Compound	Symmetry	Case	Functional	Remark	Result
a-In-Zn-O (cation ratio In:Zn = 2:1)	-	O atom (bonded to 1 In and 3 Zn; 2.84 Å from the defect) at an O vacancy holding two H (charge +2; as one H on metal and a hydroxyl; the missing O was bonded to 2 In and 2 Zn; nearest metals In at 2.0 Å, Zn at 2.1 Å, In at 2.7 Å, Zn at 3.3 Å and Zn at 3.4 Å)	LAK on r2SCAN geometries	such values missed their lab check; a learned potential made the glass	¹⁷O quadrupole coupling C_Q (eQV_zz/h) -2.24 MHz
Ir(111), with a quarter layer of O in fcc hollows (2×2)	-	I atom (bonded to H, and to Ir of the surface; donating an H bond to O) of intact adsorbed HI, coverage 0.98 per nm²	r2SCAN on r2SCAN+rVV10 geometries	at best metastable, as a reacted form is lower	atoms-in-molecules (AIM) charge on I in the ground state 0.29 e; QTAIM charge of I in the presence of the core hole, including the hole's charge 0.43 e; increase in the adsorbate's Bader electron population with the core hole (an overestimate of the charge transfer) 0.69
N on O's site in amorphous In-Zn oxide (In:Zn = 1:3)	-	at an O site originally bonded to Zn at 2.02 Å, In at 2.11 Å, In at 2.11 Å, In at 2.45 Å	HSE06	a learned potential made the glass; not checked against measurements, and a related check on crystals missed; the RPA puts such levels lower in energy; one site in one model	(-/+) CTL below the CBM 0.51 eV
hydroxylated α-cristobalite SiO2(101) (single silanols, 4.9 OH/nm²)	-	reaction O-H* + NbF5 → O-NbF4* + HF (first ligand exchange), slab area 1.63 nm² per cell	transition-state theory on rev-vdW-DF2//r2SCAN+rVV10	r2SCAN+rVV10 missed its lab check on barriers; the products lie above the transition state	log10 of the rate constant (s⁻¹) for reaction from the adsorbed state at 400 °C 7.4
CTi	No. 225	randomly placed Ti vacancies, Ti-site fraction 24%, overall site fraction 12.0/100	PBEsol	many defects may have changed form on relaxing; some light atoms bonded to each other; not fully relaxed	d_min(Ti–Ti) 2.71 Å; shortest Ti–C distance 1.89 Å; d_min(C–C) 1.27 Å
aluminum-doped 4H-SiC (P6_3mc) containing 1.0×10²¹ cm⁻³ of substitutional Al_Si (2.08% of that sublattice)	-	ordered neutral h-site dopants, 4 C neighbors, undoped-host lattice (r2SCAN), site sym. 3m, w/o SOC	r2SCAN	the same calculation in HSE06 missed its lab check; another form is close in energy, and other methods may prefer it	computed ΔEg (undoped host, same hole density, jellium background) 0.025 eV; optical effective mass for the same hole doping modelled by a uniform neutralising background instead of dopants 1.08 mₑ; ħω_p (unscreened, undoped host with jellium background, equal hole density) 1.13 eV
InGaZnO4 with an amorphous structure	-	Zn atom (bonded to 4 O at 1.94 to 2.07 Å), pristine structure from quench run 6	HSE06 on r2SCAN geometries	such values missed their lab check; a learned potential made the glass	electric quadrupole interaction constant C_Q(⁶⁷Zn) 39.9 MHz
gaseous ethylamine (EtNH2)	-	C atom (bonded to 2 H, N and C), isolated molecule	RPBE ΔSCF on r2SCAN+rVV10 geometries	-	C 1s binding energy (referenced to the vacuum level, calibrated to one measured line) 291.46 eV; ΔBE(C 1s) vs. gas-phase CH4 (reference C bonded to 4 H) 0.62 eV
gaseous RhO(OH)2	-	name: dihydroxooxorhodium	r2SCAN-D4//ωB97X-D3(BJ)	not checked against measurements	vertical ionization energy 9.84 eV; VEA 1.42 eV
In3Ni2	No. 164	-	r2SCAN + Boltzmann transport	this method missed its lab check	ρa(373 K), phonon-limited 8.16 μΩ cm; electron-phonon resistivity at 373 K along [001] 12.0 μΩ cm; direction-averaged phonon-limited resistivity at 373 K 9.13 μΩ cm
Si(100)-(2×1), with one H on each dimer atom	-	Xe atom (no bond to the surface) of reacted XeF2 (split into Xe (with no bond to the surface) and 2 × F (on Si)), coverage 0.85 per nm²	r2SCAN ΔSCF on r2SCAN+rVV10 geometries	its lab check passed, but had no case like this; other products may be lower	Xe 3d5/2 core-electron binding energy (CEBE) from the adsorbate-free substrate's vacuum level on a scale anchored to one measured line 675.15 eV
gaseous SiMe(iBu)	-	name: isobutyl(methyl)silicon	ωB97M-V//ωB97X-D3(BJ)	not checked against measurements	electron affinity (adiabatic) 0.41 eV
a-Ga-Zn-O (cation ratio Ga:Zn = 1:5)	-	Ga atom (bonded to 4 O; 2.31 Å from the defect) at an O vacancy holding two H (charge +2; as one H on metal and a hydroxyl; the missing O was bonded to 2 Ga and 1 Zn; nearest metals Ga at 1.4 Å, Zn at 1.9 Å, Ga at 2.3 Å, Zn at 3.6 Å and Zn at 3.6 Å)	r2SCAN	not checked against measurements; a learned potential made the glass; includes a lasting rearrangement of the glass; without the cell's charged background, about 0.2 eV higher per unit of positive charge; with the core hole its sign may differ	ΔEB(Ga 1s, initial state) with respect to the pristine-film Ga average -0.10 eV; Ga 1s binding energy shift in the initial-state approximation, relative to the same atom without the defect -0.13 eV
isolated neutral P–Lu atom pair	-	lowest unrestricted SCF solution located	scalar-relativistic ωB97M-V	unlike r2SCAN's	twice the total spin projection (2S_z) at 1.1 Å 0.00; twice the total spin projection (2S_z) at 1.2 Å 0.00
gaseous MoOBr3	-	name: tribromooxomolybdenum	ωB97M-V//ωB97X-D3(BJ)	-	proportion of Mo 4d character in the vertically ionised molecular orbital 56 %; proportion of Br 4p character in the vertically ionised molecular orbital 38 %; r_rms of the orbital vacated on vertical ionisation 1.8 Å
amorphous In-Ga-Zn oxide (In:Ga:Zn = 10:1:1)	-	Zn atom (bonded to 5 O at 2.00 to 2.34 Å), defect-free, quenched sample 3	HSE06 on r2SCAN geometries	such values missed their lab check; a learned potential made the glass	electric quadrupole interaction constant C_Q(⁶⁷Zn) -8.5 MHz
amorphous 1:3:6 indium-gallium-zinc oxide	-	O atom (neighbours Zn at 1.89 Å (which has 4 O), Zn at 1.96 Å (4 O), In at 2.05 Å (6 O)), pristine structure from quench run 4	HSE06 ΔSCF on r2SCAN geometries	not checked against measurements; a learned potential made the glass	O 1s core-level binding energy shift relative to the O average in the defect-free film -0.59 eV
reaction 1/2 [RuCl2(CO)3]2(g) + HCHO(g) → Ru(s) + 4 CO(g) + 2 HCl(g)	-	-	r2SCAN+rVV10//rev-vdW-DF2	this method missed its lab check, putting depositions too far uphill	ΔE_rxn (electronic) 3.94 eV; free energy change of the reaction at 200 °C, 1 bar of each gas 0.49 eV; free energy change of the reaction at 300 °C, 1 bar of each gas -0.15 eV; free energy change of the reaction at 400 °C, 1 bar of each gas -0.79 eV
wurtzite AlN	No. 186	interstitial nickel (Ni_i) diffusion, path: the lowest for long-range travel within one plane, charge +2	r2SCAN	the supercell may bias an open shell's anisotropy; not checked against measurements	minimum eigenvalue of ΔPij = Pij(saddle) − ⟨Pij(ground state)⟩, averaged over orientations, P being the elastic dipole tensor (positive for expansion) 0.6 eV; ΔP2 (ΔP1 ≤ ΔP2 ≤ ΔP3), principal values of the saddle-point elastic dipole minus the orientation-averaged ground-state dipole, positive = expansive 1.1 eV; largest principal value of the saddle-point elastic dipole tensor relative to the orientationally averaged ground-state dipole tensor (positive for lattice expansion) 17.5 eV
W(110) (clean surface)	-	ordered monolayer of the carboxylic acid C13H26O2 (R-COOH → RCOO* + ½ H2, R = dodecyl), molecular coverage 4.04 nm⁻², 2 per periodic cell	r2SCAN+rVV10 on rev-vdW-DF2 geometries	not checked against measurements	energy of reaction per attached molecule starting from the unfunctionalised substrate and the gas (negative if downhill) -3.18 eV; surface work function prior to functionalisation 5.02 eV
an isolated pair of neutral Mo and La atoms	-	lowest electronic state found, spin-unrestricted	scalar-relativistic r2SCAN	-	twice the total spin projection (2S_z) at 0.8 Å 1; twice the total spin projection (2S_z) at 0.9 Å 1; twice the total spin projection (2S_z) at 1 Å 1; twice the total spin projection (2S_z) at 1.1 Å 1; twice the total spin projection (2S_z) at 1.2 Å 1; twice the total spin projection (2S_z) at 1.3 Å 1
pristine TiN (100) facet	-	C atom (bonded to H and 2 C, and to Ti of the surface; C-C 1.36 to 1.48 Å, C-surface Ti 2.74 Å; one of 2 alike) of intact adsorbed pyridine, adsorbed at a surface density of 0.86 × 10¹⁴ per cm²	r2SCAN+rVV10	-	bond distance R(C–H) 1.09 Å; z − z(top heavy atom of the adsorbate-free surface) 2.4 Å
the gas-phase reaction RuBr3 → RuBr2 + Br	-	-	a collision-limit estimate on ωB97M(2)//PBE0-D3(BJ)	not checked against measurements; spin-orbit coupling is treated only roughly	log₁₀ of the upper-bound high-pressure-limit rate coefficient in s⁻¹ at 200 °C -7.1; log₁₀ of the upper-bound high-pressure-limit rate coefficient in s⁻¹ at 300 °C -3.2; log₁₀ of the upper-bound high-pressure-limit rate coefficient in s⁻¹ at 400 °C -0.4
reaction PH2(OH)(g) → PH2(g) + OH(g)	-	-	ωB97M-V//ωB97X-D3(BJ)	not checked against measurements	bond dissociation energy (BDE) at 0 K 3.81 eV
Ga dangling bond (backed by two As and one O) with added H near the interface of Al2O3 on cation-terminated In0.5Ga0.5As(001)	-	0.3 Å from interface 2 on the In0.5Ga0.5As side, bottom cation-terminated In0.5Ga0.5As(001) surface in contact with Al2O3	HSE06	one site in one model; a lower structure may be missing; not checked against measurements	energy change upon passivation, with atoms supplied by or released as H2 molecules and the Fermi energy at the center of the In0.5Ga0.5As bandgap (negative when exothermic) 0.19 eV
silylation channel of the gas-phase NbI5 + Si2H6 reaction leading to Nb(SiH3)I4 + SiH3I	-	-	r2SCAN-D4 on a saddle from the learned potential OrbMol-v2	not checked against measurements; DFT didn't confirm this saddle	singlet TS electronic energy with respect to the isolated reactants 104.3 kJ/mol
adlayer of CoCp on Co/Si-terminated CoSi2(110)	-	cell cross-section 1.21 nm^2	rev-vdW-DF2	-	Φ(θ = 0.8 nm⁻²) 4.39 eV; average Bader charge per adsorbate at a coverage of 0.8 nm⁻² -0.74 e; Φ(θ = 1.6 nm⁻²) 4.24 eV; average Bader charge per adsorbate at a coverage of 1.6 nm⁻² -0.17 e; Φ(θ = 2.5 nm⁻²) 3.89 eV; average Bader charge per adsorbate at a coverage of 2.5 nm⁻² -0.36 e
amorphous 4:2:3 indium-gallium-zinc oxide	-	In atom (with a share of the trapped electrons; neighbours O at 2.19, 2.20, 2.24, 2.28 and 2.63 Å; nearest metal Ga at 2.78 Å; 1.84 Å from the defect) at an O vacancy (charge 0; the missing O was bonded to 2 In and 1 Ga; nearest metals Ga at 1.4 Å, In at 1.8 Å, In at 2.3 Å, Zn at 2.7 Å and Zn at 3.4 Å)	r2SCAN	such values missed their lab check, which had only other elements; a learned potential made the glass; the sign means little, as η is near 1	¹¹⁵In quadrupole coupling C_Q (eQV_zz/h) -227 MHz; electric field gradient asymmetry parameter 1
amorphous HfO2 with 6.7×10¹⁴ OH/cm²	-	reaction O-H* + Hf(NEtMe)4 → O-Hf(NEtMe)3* + HNEtMe (Hf(NEtMe)4 = tetrakis(ethylmethylamido)hafnium) at a full inhibitor layer of bis(dimethylamino)dimethylsilane (bound by SiMe2(NMe2)2 + H* → SiC4H12N* + C2H7N; 1.7 per nm²), less one molecule per cell,, simulation cell cross-section 1.19 nm²	rev-vdW-DF2//r2SCAN+rVV10	not checked against measurements; one patch of a glass that a learned potential made; other bonds change too	transition-state level, with the zero of energy at the separated reactants -1.06 eV; transition-state energy difference between the inhibited and uninhibited surfaces (inhibited − uninhibited, each at its best site) 0.70 eV; reaction energy from the separated reactants to the adsorbed products -1.08 eV; net reaction energy with reactants and products at infinite separation -2.14 eV
the aqueous conversion of [Zn(C3H5O3)(H2O)5]⁺ (octahedral, singlet, ligand bound by 1 carboxyl O, protonated at alcohol O) to [Zn(C3H5O3)(H2O)4]⁺ (octahedral, singlet, ligand bound by 1 alcohol OH and 1 carboxyl O, protonated at coordinated alcohol O)	-	balanced by liquid water; ligand, in any protonation state: L-lactate	ωB97M-V/SMD//B3LYP-D4 with no outer waters	not checked against measurements	standard Gibbs free energy change at 25 °C -9.4 kJ/mol
sapphire (Al2O3)	-	point defect W_Al, charge state +3, free-carrier scattering neglected, directionally averaged	HSE06 (partly with r2SCAN force constants) + T-matrix and Boltzmann transport	the same calculation in r2SCAN missed its lab check on dopants that give free carriers; the defect's scattering is probably a little low	critical defect density nc for a 10% loss of lattice thermal conductivity (LTC) at 300 K 1.1e+19 cm⁻³; critical defect density nc for a 50% loss of lattice thermal conductivity (LTC) at 300 K 1.8e+20 cm⁻³
anatase TiO2:Be,H (1 Be replacing Ti, 2 interstitial H, 8-formula-unit cell)	-	most stable configuration found, fully relaxed cell, P1 symmetry	LDA	not checked against measurements	computed band gap Eg 2.34 eV